DFT results

Cr6CoNi (space group P-6m2, hexagonal) | PET-OMat-S (machine-learned potential) | lowest optical phonon at the zone centre (negative if imaginary): -88.41 cm⁻¹
Sc5Ag4Al (space group P4/mmm, tetragonal) | DFT-LDA | lowest optical phonon at the zone centre (negative if imaginary): 55.81 cm⁻¹
Pb6S2SeTe3 (space group Pmmm, orthorhombic) | PET-OMat-S (machine-learned potential) | lowest optical phonon at the zone centre (negative if imaginary): -78.76 cm⁻¹
Cu6SnTeS8 (space group F-43m, cubic) | MACE-MPA-0 (machine-learned potential) | lowest optical phonon at the zone centre (negative if imaginary): 25.90 cm⁻¹
UPtCu4 (space group F-43m, cubic) | GGA-PBEsol | lowest optical phonon at the zone centre (negative if imaginary): 87.85 cm⁻¹
CaSiCl6 (space group R-3, rhombohedral) | PET-MAD-S 1.6 (machine-learned potential) | lowest optical phonon at the zone centre (negative if imaginary): 101.6 cm⁻¹
In2AgSb (space group Amm2, orthorhombic) | PET-OMat-S (machine-learned potential) | lowest optical phonon at the zone centre (negative if imaginary): 34.50 cm⁻¹
Fe2NiZnN (space group P4/mmm, tetragonal) | PET-OMat-S (machine-learned potential) | lowest optical phonon at the zone centre (negative if imaginary): 121.9 cm⁻¹
Ag3NbS3Te (space group R3m) | PET-MAD-S 1.6 (machine-learned potential) | lowest optical phonon at the zone centre (negative if imaginary): 32.22 cm⁻¹
GeZrO3 (space group R3m, rhombohedral) | MACE-MPA-0 (machine-learned potential) | lowest optical phonon at the zone centre (negative if imaginary): 161.3 cm⁻¹
CrCuAl (space group I4mm) | MACE-MPA-0 (machine-learned potential) (remark: not the ground state; doubtful: it relaxed to a cell whose proportions differ from the given one's by over 8%) | lowest optical phonon at the zone centre (negative if imaginary): 157.0 cm⁻¹
AgInSn5 (space group P4/mmm, tetragonal) | PET-MAD-S 1.6 (machine-learned potential) | lowest optical phonon at the zone centre (negative if imaginary): -27.85 cm⁻¹
FeCo2Pt4Ni (space group P2/m, monoclinic) | EAM (force field) | lowest optical phonon at the zone centre (negative if imaginary): 46.62 cm⁻¹
Fe2PtNi3 (space group R-3m, rhombohedral) | MACE-MPA-0 (machine-learned potential) | lowest optical phonon at the zone centre (negative if imaginary): 86.94 cm⁻¹
Hf2FeSi (space group I-4m2, tetragonal) | MACE-MPA-0 (machine-learned potential) | lowest optical phonon at the zone centre (negative if imaginary): 72.39 cm⁻¹
C3H6Cl6Si3 (space group P-1), at 2 GPa | rVV10 | lowest optical phonon at the zone centre (negative if imaginary): 57.73 cm⁻¹
BaCa2ScO4F (space group I4/mcm, tetragonal) | SevenNet-0 (machine-learned potential) | lowest optical phonon at the zone centre (negative if imaginary): 63.87 cm⁻¹
Lu6O6SeS2 (space group P-31m, trigonal) | MACE-MPA-0 (machine-learned potential) | lowest optical phonon at the zone centre (negative if imaginary): 86.16 cm⁻¹
Hf2Pt3 (space group Cmcm, orthorhombic) | PET-MAD-S 1.6 (machine-learned potential) | lowest optical phonon at the zone centre (negative if imaginary): 49.68 cm⁻¹
C4F6 (space group R-3m, rhombohedral), biaxial ε∥ = +1%, (0001) plane | SevenNet-l3i5+D3(BJ) (machine-learned potential) | lowest optical phonon at the zone centre (negative if imaginary): -44.68 cm⁻¹
NbGeC2 (space group P3m1) | SevenNet-l3i5 (machine-learned potential) | lowest optical phonon at the zone centre (negative if imaginary): 38.75 cm⁻¹
Rb2Li2SeTe (space group P4mm, tetragonal) | SevenNet-0 (machine-learned potential) | lowest optical phonon at the zone centre (negative if imaginary): 53.02 cm⁻¹
B4NP2As (space group Pm, monoclinic) | GGA-PBEsol | lowest optical phonon at the zone centre (negative if imaginary): 153.8 cm⁻¹
Zn5STe4 (space group Imm2) | PET-OMat-S+D3(BJ) (machine-learned potential) | lowest optical phonon at the zone centre (negative if imaginary): 39.85 cm⁻¹